evGW0@r2SCAN predicts that RbSe (P31m, no. 157) has a calculated widest band gap in the vicinity of the Fermi level of 3.148 eV and a calculated gap between the highest occupied and lowest unoccupied levels of 3.148 eV.
hybrid DFT (HSE06) predicts that Mo2S2TeSe (Imm2, no. 44) has a calculated energy band gap of 0.00 eV.
vdW-DF3-opt1 gives β-TiCu4 an average DOS within approximately ±0.4 eV of the Fermi level of 0.423 states/eV per atom.
DFT (LDA) gives the (100) facet of LaCuGa3 (I4mm, no. 107) (4.2 Å thick) (remark: doubtful) an average DOS within approximately ±0.2 eV of the Fermi level of 0.432 states/eV per atom.